Simulation summary

r2SCAN + a Boltzmann-Landauer line model gives a polycrystalline CsCl-type NiAl interconnect line with a 0.5 nm nonconducting liner (trench twice as deep as wide, 295 K, diffuse walls, grains as long as the conductor is wide) (remark: not checked against measurements; some of the line model's inputs missed their lab checks; the comparison may favor copper; the grain boundaries' resistance may not be converged; the grain boundaries' resistance may depend on the cell) a normalized line resistance vs. a Cu line with a 2 nm liner, 10 nm wide trench of 1.07, a normalized line resistance vs. a Cu line with a 2 nm liner, 20 nm wide trench of 1.80 and a normalized line resistance vs. a Cu line with a 2 nm liner, 50 nm wide trench of 2.46.
r2SCAN + a Boltzmann-Landauer line model predicts that a polycrystalline CsCl-type RhAl interconnect line with a 1 nm nonconducting liner (trench twice as deep as wide, 295 K, diffuse walls, grains as long as the conductor is wide) (remark: not checked against measurements; some of the line model's inputs missed their lab checks; the comparison may favor copper; the grain boundaries' resistance may not be converged) has a normalized line resistance vs. a Cu line with a 2 nm liner, 10 nm wide trench of 4.41, a normalized line resistance vs. a Cu line with a 2 nm liner, 20 nm wide trench of 5.39 and a normalized line resistance vs. a Cu line with a 2 nm liner, 50 nm wide trench of 4.97.
r2SCAN + a Boltzmann-Landauer line model gives a polycrystalline fcc Al metallization line with a 0.5 nm insulating liner (aspect ratio 2, 295 K, diffuse walls, grain length = line width) (remark: not checked against measurements; some of the line model's inputs missed their lab checks; the comparison may favor copper) a normalized line resistance vs. a Cu line with a 2 nm liner, 10 nm wide trench of 0.562, a normalized line resistance vs. a Cu line with a 2 nm liner, 20 nm wide trench of 0.889 and a normalized line resistance vs. a Cu line with a 2 nm liner, 50 nm wide trench of 1.12.
r2SCAN + a Boltzmann-Landauer line model gives a polycrystalline fcc Ag metallization line with a 1 nm insulating liner (aspect ratio 2, 295 K, diffuse walls, grain length = line width) (remark: not checked against measurements; some of the line model's inputs missed their lab checks; the comparison may favor copper; the grain boundaries' resistance may not be converged; the grain boundaries' resistance may depend on the cell) a normalized line resistance vs. a Cu line with a 2 nm liner, 10 nm wide trench of 0.680, a normalized line resistance vs. a Cu line with a 2 nm liner, 20 nm wide trench of 0.929 and a normalized line resistance vs. a Cu line with a 2 nm liner, 50 nm wide trench of 1.04.